{"compound": "NbRuMo", "space_group": "P3m1", "method": "PBEsol", "volume [Å³ per atom]": 15}
{"compound": "CoSi", "space_group": "P6_3/mmc", "method": "PBE", "remark": "doubtful: it includes the strain energy of another functional's geometry", "energy relative to the Pmmn structure [meV/atom]": 503.0}
{"compound": "H2TaVS6", "space_group": "R3", "method": "PBE+D3(BJ)", "computed band gap [eV]": 0.0}
{"compound": "AlO3Y", "space_group": "R-3c", "system": "+1% strain applied along the [0001] axis", "method": "PET-OMat-S (machine-learned potential)", "energy relative to the unstrained cell [meV/atom]": 1.042, "uniaxial stress, positive in tension [GPa]": 3.157}
{"compound": "AuGaO2", "space_group": "P3m1", "method": "PBE+D3(BJ)", "mean Fermi velocity [10⁵ m/s]": 1.310}
{"compound": "Bi2Ni2SrTi", "space_group": "R3m", "method": "PBE", "remark": "doubtful", "density of states within about 0.2 eV of the Fermi level [states/eV per atom]": 0.256}
{"compound": "ordered W0.5Mo0.5S2", "system": "isolated sheet", "method": "LDA", "mean distance to the nearest neighbour [Å]": 2.378, "height between the outermost atoms [Å]": 3.110, "lattice constant a [Å]": 3.120, "lattice constant b [Å]": 5.404, "mean distance from the S site to its 3 nearest neighbours [Å]": 2.379}
{"compound": "HfSiV2", "space_group": "Fm-3m", "method": "LDA", "remark": "doubtful", "density of states within about 0.2 eV of the Fermi level [states/eV per atom]": 0.983, "mean Fermi velocity [10⁵ m/s]": 1.888}